omega-phase Ti, under uniaxial strain of -1.2% in the [1-100] direction by PET-MAD-S 1.6 (machine-learned potential) -> lowest optical phonon at the zone centre (negative if imaginary) 141.9 cm⁻¹